First-principles data

* aminated monoclinic HfO2(001), with 3.8 bridging NH2 and 3.8 bridging OH per nm², surface Hf atom (bonded to 5 O, and to F of the adsorbate; 1.4 Å below the adsorbate-free surface's top heavy atom) beside reacted WF6 (split into F5H2NW (with NH2 from the slab, on Hf and O) and F (on Hf)), coverage 0.95 per nm²: HSE06 ΔSCF on r2SCAN+rVV10 geometries (remark: its lab check passed, but had no case like this; the surface is metastable, as it has a lower form; other products may be lower; less sure for a transition metal in a compound) Hf 4f7/2 binding energy shift relative to the substrate peak 0.03 eV